DFT results

CaPtLi₂ (#123) by MACE-MPA-0 (machine-learned potential) -> G_VRH 20.18 GPa, Hill Young's modulus E_H 51.36 GPa, C11 76.91 GPa, C12 53.57 GPa, C13 16.57 GPa, C33 44.07 GPa
SrHfP₂ (#166) by PET-MAD-S 1.6 (machine-learned potential) -> G_VRH 61.27 GPa, Hill Young's modulus E_H 147.7 GPa, C11 160.4 GPa, C12 37.09 GPa, C13 49.08 GPa, C33 161.9 GPa
In₇P₂AsSb₄ (#160) by PET-OMAD-S (machine-learned potential) -> G_VRH 20.79 GPa, Hill Young's modulus E_H 54.28 GPa, C11 78.64 GPa, C12 31.65 GPa, C13 27.89 GPa, C33 86.76 GPa
TiCuZnGe (#47) by PET-OMAD-S (machine-learned potential) -> G_VRH 61.61 GPa, Hill Young's modulus E_H 158.1 GPa, Poisson's ratio from the Hill-averaged bulk and shear moduli 0.283, v_L (polycrystal) 5.219 km s⁻¹, polycrystalline shear wave velocity 2.871 km s⁻¹, Debye temperature from elastic constants 396.7 K
Cs₄Ba₃SrBi₄ (#121) by PBE0+SOC -> G_VRH 5.18 GPa, Hill Young's modulus E_H 13.55 GPa, highest phonon frequency at q = 0 for the cell used in the calculation 116.6 cm⁻¹, ΔH_mix relative to CsSrBi (P4/nmm) and CsBaBi (P4/nmm) 1.955 meV/atom, Poisson's ratio from the Hill-averaged bulk and shear moduli 0.307, v_L (polycrystal) 1.986 km s⁻¹
NaAg₃Br₃I (#123) by PBE0 -> G_VRH 10.39 GPa, Hill Young's modulus E_H 28.12 GPa, highest phonon frequency at q = 0 for the cell used in the calculation 180.6 cm⁻¹, Poisson's ratio from the Hill-averaged bulk and shear moduli 0.353, v_L (polycrystal) 2.862 km s⁻¹, polycrystalline shear wave velocity 1.363 km s⁻¹
Zn₃S₂Te (#119) by LDA -> G_VRH 29.48 GPa, Hill Young's modulus E_H 79.15 GPa, C11 132.0 GPa, C12 47.60 GPa, C13 71.53 GPa
TiCo₄Ag₃ (#139) by PET-OMat-S (machine-learned potential) -> G_VRH 51.17 GPa, Hill Young's modulus E_H 135.2 GPa, C11 178.1 GPa, C12 116.6 GPa, C13 103.5 GPa, C33 142.7 GPa